- amorphous oxide of In and Ga in the atomic ratio 1:1, O atom (bonded to 3 In; 3.39 Å from the defect) at interstitial H (charge -1; as a hydroxyl; nearest metals Ga at 2.3 Å, Ga at 2.6 Å, In at 2.6 Å, Ga at 2.7 Å and In at 2.7 Å): r²SCAN (remark: not checked against measurements; a learned potential made the glass; metals trap two of the electrons, and in HSE06 such forms are almost never as stable as charge +1; includes a lasting rearrangement of the glass; without the cell's charged background, about 0.2 eV higher per unit of positive charge; with the core hole its sign may differ) O 1s BE shift (initial state only) vs. mean O BE of the defect-free film -0.77 eV, change in the atom's initial-state O 1s binding energy on introducing the defect -0.49 eV
- clean Rh(111), C atom (in C8H13Pt; bonded to 3 C and Pt) of the adsorbed product of the step Pt(MeCp)Me3 → Pt(MeCp)Me2* + Me*, surface coverage 1.01 nm⁻²: r2SCAN ΔSCF on r2SCAN+rVV10 geometries (remark: not checked against measurements; the product may have lower forms; a charge-transfer final state, so the main line may lie higher) core-level C 1s binding-energy shift (relative to C bonded to 3 C and Pt in gaseous Pt(MeCp)Me3, after adding the adsorbate-free surface's work function) -1.36 eV, final-state (screening) part of the C 1s shift (relative to C bonded to 3 C and Pt in gaseous Pt(MeCp)Me3, after adding the adsorbate-free surface's work function) -2.70 eV
- amorphous oxide of Ga and Zn in the atomic ratio 1:2, Zn atom (bonded to 4 O; 3.55 Å from the defect) at an O vacancy holding one H (charge +1; as H on metal; the missing O was bonded to 1 Ga and 2 Zn; nearest metals Ga at 1.7 Å, Zn at 2.0 Å, Zn at 2.1 Å, Ga at 3.0 Å and Zn at 3.4 Å): HSE06 on r2SCAN geometries (remark: such values missed their lab check; a learned potential made the glass) electric quadrupole interaction constant C_Q(⁶⁷Zn) 19.7 MHz
- 3-atom Nb cluster on the Ti(0001) surface, most stable configuration found, no reaction with the surface: GGA-PBEsol (remark: the same calculation in r2SCAN+rVV10 missed its lab check; includes a change of the slab's own moment; the program warned about an electronic state; the slab's magnetism may be an artefact) detachment energy of one atom to an isolated adatom 1.38 eV
- layered hexagonal (held flat) Al0.75Sc0.25N with O on 6.25% of the anion sites and compensating vacancies on 2.08% of the cation sites, clamped to the wurtzite phase's (0001) plane at 0% biaxial strain, one quasi-random Al35Sc12N45O3 cell: r2SCAN+rVV10 mean Bader net atomic charge on aluminum 2.52 e, mean Bader net atomic charge on scandium 1.86 e, mean Bader net atomic charge on nitrogen -2.35 e, mean Bader net atomic charge on oxygen -1.61 e
- GaN(10-10), with one NH2 on each top Ga and one H on each top N, after adsorbing 8.1 HF per nm², removal of one surface atom as GaF3(g), 0.99 nm² cell: rev-vdW-DF2//r2SCAN+rVV10 (remark: not checked against measurements; an upper bound) energy required for removal at the least strongly held site found, any ligands being taken from the surface 4.08 eV
- hydroxylated α-Al2O3(0001), with 15.3 bridging OH per nm², then modified (OH replaced by Br: 0.7 per nm²), recoil ejection of Br from the surface, 1.37 nm² slab at 0 K, outermost Br launched along the outward normal, 1 bond to substrate Al: HSE06 on r2SCAN geometries (remark: not checked against measurements) energy cost of removing a neutral bromine atom with all atomic positions fixed 4.69 eV
- diamond(100)-(2×1), with one H on each dimer atom, etch step (*C)2(*CH)CH + HF(g) → (*C)2CHF + *CH2 (HF breaking the C-C dimer bond), 1.01 nm² cell: transition-state theory on HSE06-D3(BJ)//r2SCAN+rVV10 with a ωB97M-V cluster correction (remark: r2SCAN+rVV10 missed its lab check on barriers) log10(r/s⁻¹) for barrier crossing per vacant site from the gas at 1 Torr and 25 °C -46.0, log10(r/s⁻¹) for barrier crossing per vacant site from the gas at 1 Torr and 250 °C -24.7, log10(r/s⁻¹) for barrier crossing per vacant site from the gas at 1 Torr and 600 °C -13.3, log base 10 of the per-second reaction rate constant of the adsorbed species at 25 °C -39.4